| crystal | symmetry | system | measured | functional | result |
|---|---|---|---|---|---|
| monoclinic Cu₂SiSe₃ | Cm | Cm atomic arrangement | - | r²SCAN | formation energy -0.3 eV/atom |
| RhSn | P213 | - | a = 5.131 Å (FeSi type (B20), X-ray diffraction) | r²SCAN | lattice constant a 5.160 Å; density 10.71 g/cm³; mean distance to the nearest neighbour 2.699 Å; shortest distance from Sn to its first shell of neighbours 2.699 Å; longest distance from Sn to its first shell of neighbours 3.201 Å |
| monoclinic LuNiF₅ | C2/c | - | - | r²SCAN | volume 14 Å³/atom |
| P | R-3m | at 4 GPa | P (black phosphorus, Cmce) at ambient pressure: electron mass = 0.103 m_e (single crystal, cyclotron mass, field perpendicular to bc plane, 1.3-3.2 meV, cyclotron resonance) | r2SCAN+D3(BJ) | electron effective mass 0.26 m_e |
| rhombohedral Cd₂SeTe | R3m | - | - | HSE | calculated band gap 1.1 eV |
| monoclinic Y₂In₄O₉ | Cm | (001) plane strained biaxially by +2%, remaining dimensions unchanged | - | GGA-PBEsol | calculated smallest direct gap 1.459 eV |
| rhombohedral Co₄Ag | R3̄m | - | - | MACE-MPA-0 (machine-learned potential) | shear modulus (Hill average) 69.75 GPa; Young's modulus (Hill average) 182.4 GPa; elastic constant C11 292.2 GPa; elastic constant C12 122.0 GPa; elastic constant C13 75.92 GPa; elastic constant C33 290.2 GPa |
| hexagonal CsScS₂ | P6₃/mmc | - | - | SevenNet-l3i5 (machine-learned potential) | volume 26 Å³/atom |